First-principles data

At the r²SCAN+rVV10 level, SnSe(100) [Pnma] covered by Cu(111) (remark: this method failed a lab check: work of separation) shows a W_sep of 1.13 J/m².
According to r²SCAN+rVV10, ZnP₂(001) covered by ZnSe(100) has a W_sep of 0.477 J/m², a shortest interfacial contact distance of 2.32 Å and an interfacial dipole energy of 0.346 eV.
At the r²SCAN+rVV10 level, RuP₂(010) covered by ZrSe₂(0001) shows a W_sep of 0.458 J/m², a shortest interfacial contact distance of 2.33 Å and an interfacial dipole energy of 0.147 eV.
At the r²SCAN+rVV10 level, MnF₂(100) covered by RbCaF₃(100) shows a W_sep of 0.717 J/m², a shortest interfacial contact distance of 2.05 Å and an interfacial dipole energy of -3.18 eV.
According to r²SCAN+rVV10, Co(0001) on top of ZrN(110) (rock salt structure) has a W_sep of 3.28 J/m², an adhesion work (no more than twice the surface energy of the metal) of 3.28 J/m², a Young–Dupré contact angle of 73.4 ° and an interlayer distance at the interface of 2.17 Å.
At the r²SCAN+rVV10 level, Fm-3m Al(100) on P4/nmm AcOCl(001) (remark: this method failed a lab check: work of separation) shows a W_sep of 0.250 J/m².
At the r²SCAN+rVV10 level, Ba₂ZrO₄(001) covered by cubic TaN(100), coincidence cell 2 (remark: this method failed a lab check: work of separation) shows a W_sep of 0.861 J/m².
At the r²SCAN+rVV10 level, Fm-3m Ag(111) on P3121 Te(10-10) (remark: this method failed a lab check: work of separation) shows a W_sep of 0.853 J/m².
According to r²SCAN+rVV10, F-43m LiAlGe(110) on I-42d CuGaSe2(101) has a W_sep of 1.07 J/m², a shortest interfacial contact distance of 2.32 Å and an interfacial dipole energy of -0.359 eV.
According to r²SCAN+rVV10, P-3m1 SrZn2P2(10-11) on I4/mmm Cs2HgO2(110) has a W_sep of 0.669 J/m², a shortest interfacial contact distance of 2.08 Å and an interfacial dipole energy of 2.04 eV.
At the r²SCAN+rVV10 level, InBi(001) covered by Rh(111), coincidence cell 2 shows a W_sep of 2.37 J/m², a shortest interfacial contact distance of 2.60 Å and a contact potential difference V_CPD of 0.760 eV.
According to r²SCAN+rVV10, P63/mmc Mg(0001) on P63/mmc Hf(0001) has a W_sep of 2.71 J/m², a shortest interfacial contact distance of 3.18 Å and a contact potential difference V_CPD of -0.746 eV.